Computed values

PdAu3Sn (space group P3m1), -2.25% biaxial strain in the (0001) plane / r2SCAN meta-GGA / density of states within about 0.2 eV of the Fermi energy: 0.403 states/eV per atom / mean in-plane stress σ_∥ (positive = tensile): -3.031 GPa
L12 PtNi3 (space group Pm-3m) / r2SCAN meta-GGA / density of states within about 0.2 eV of the Fermi energy: 1.265 states/eV per atom / average Fermi velocity: 2.882 10⁵ m/s / near-E_F spin polarization: -75.21 % / maximum spin magnetic moment on a single atom: 0.872 μB
Y2GaSn2As (space group Amm2) / DFT (PBE) / density of states within about 0.2 eV of the Fermi energy: 0.419 states/eV per atom
Ba2TiVS6 (space group P-3m1), +2.25% biaxial strain in the (0001) plane / DFT (PBE) (remark: doubtful) / density of states within about 0.2 eV of the Fermi energy: 0.338 states/eV per atom
Mo2ReS3Se3, sheet, +2% biaxial strain in its plane / PW91 / density of states within about 0.2 eV of the Fermi energy: 0.410 states/eV per atom
TaNbAsP (space group Cm), -2.25% biaxial strain in the (010) plane, other dimensions held / DFT (PBE) / density of states within about 0.2 eV of the Fermi energy: 0.151 states/eV per atom / total energy per atom referenced to zero strain: 22.54 meV atom⁻¹ / mean in-plane stress σ_∥ (positive = tensile): -9.820 GPa
zinc tin nitride (space group P-6m2) / r²SCAN+rVV10 / density of states within about 0.2 eV of the Fermi energy: 0.178 states/eV per atom / average Fermi velocity: 2.934 10⁵ m/s
LaAu (space group Cmcm) / r2SCAN meta-GGA / density of states within about 0.2 eV of the Fermi energy: 0.672 states/eV per atom / average Fermi velocity: 4.757 10⁵ m/s
Heusler Co2FeGe (space group Fm-3m) / DFT-LDA (remark: doubtful) / density of states within about 0.2 eV of the Fermi energy: 1.150 states/eV per atom / near-E_F spin polarization: -62.18 %
TiWRuAl2 (space group I4mm) / r2SCAN meta-GGA / density of states within about 0.2 eV of the Fermi energy: 0.659 states/eV per atom
Ni2SeO (space group P4/mmm), at 7.5 GPa / LAK / density of states within about 0.2 eV of the Fermi energy: 0.261 states/eV per atom / average Fermi velocity: 5.432 10⁵ m/s / near-E_F spin polarization: -31.36 % / maximum spin magnetic moment on a single atom: 1.581 μB
MgSi2 (space group R-3m), +0.8% uniaxial strain along [0001] / DFT (PBE) / density of states within about 0.2 eV of the Fermi energy: 0.267 states/eV per atom / average Fermi velocity: 7.960 10⁵ m/s
GeV4C4Sn (space group Imm2) / DFT (PBE) / density of states within about 0.2 eV of the Fermi energy: 0.638 states/eV per atom / near-E_F spin polarization: 19.44 % / maximum spin magnetic moment on a single atom: 1.840 μB
WNbSSe3 (space group P3m1) / rev-vdW-DF2 / density of states within about 0.2 eV of the Fermi energy: 0.534 states/eV per atom
iron palladium (space group Pm-3m) / SCAN (remark: not the ground state) / density of states within about 0.2 eV of the Fermi energy: 1.004 states/eV per atom / average Fermi velocity: 3.619 10⁵ m/s / near-E_F spin polarization: -72.81 % / maximum spin magnetic moment on a single atom: 3.253 μB; vs experiment: FePd (CuAu type, P4/mmm): ordered moment = 2.9 μB (for Fe, ordered state)
TaNbHf3Mn (space group R3m) / DFT (PBE) / density of states within about 0.2 eV of the Fermi energy: 0.814 states/eV per atom
HfNbCN (space group R3m) / TPSS / density of states within about 0.2 eV of the Fermi energy: 0.333 states/eV per atom / average Fermi velocity: 6.729 10⁵ m/s
K2ZrWO6 (space group P4/mmm), at 6 GPa / r2SCAN meta-GGA / density of states within about 0.2 eV of the Fermi energy: 0.090 states/eV per atom
WMo3SeTe7, 2D sheet / DFT (PBEsol) / density of states within about 0.2 eV of the Fermi energy: 0.297 states/eV per atom
ordered NbAs0.25P0.75 (space group C2), -3% uniaxial strain along [010] / PBEsol+SOC (remark: doubtful) / density of states within about 0.2 eV of the Fermi energy: 0.120 states/eV per atom
GeSi3C3Sn (space group P3m1), at 4.5 GPa / DFT-LDA / density of states within about 0.2 eV of the Fermi energy: 0.232 states/eV per atom
Mn2FePtZn4 (space group Pmmm) / DFT (PBEsol) / density of states within about 0.2 eV of the Fermi energy: 0.636 states/eV per atom / near-E_F spin polarization: -50.87 % / maximum spin magnetic moment on a single atom: 3.174 μB
HgSnSeTe (space group R3m) / SCAN / density of states within about 0.2 eV of the Fermi energy: 0.394 states/eV per atom
ordered Hf0.5Zr0.5 (space group P-3m1), on the lattice of ZrTi / optB86b-vdW / density of states within about 0.2 eV of the Fermi energy: 0.877 states/eV per atom / average Fermi velocity: 3.468 10⁵ m/s